Simulation summary

Formula  Symmetry  System  Theory  Result
WMo3S2Te6  Pm  Bi substituting for Mo (site 3 of 3), 1 in 6  r²SCAN+D3(BJ)  length of lattice vector a 6.359 angstrom; b lattice parameter 3.534 angstrom; unit-cell edge length c 13.43 angstrom; mean distance between the dopant and its 8 nearest neighbours 2.998 angstrom; change in cell volume per atom 4.867 %
Co3CuPd2Se8  R3m, No. 160  Bi_Pd (4-fold site), site fraction 1/4  DFT (r2SCAN)  length of lattice vector a 7.202 angstrom; unit-cell edge length c 18.30 angstrom; mean distance between the dopant and its 4 nearest neighbours 2.706 angstrom; change in cell volume per atom 5.430 %
V9Mo  C2/m  -  DFT (r2SCAN)  length of lattice vector a 12.37 angstrom; b lattice parameter 4.243 angstrom; unit-cell edge length c 5.182 angstrom; density 6.837 g cm⁻³; mean nearest-neighbour distance 2.553 angstrom; β (conventional cell) 97.95 deg
wurtzite-stannite Cu2HgSe4Si  -  Sb_Hg, site fraction 1/4  DFT (r2SCAN)  length of lattice vector a 8.262 angstrom; b lattice parameter 6.694 angstrom; unit-cell edge length c 6.590 angstrom; mean distance between the dopant and its 4 nearest neighbours 2.855 angstrom; change in cell volume per atom 1.111 %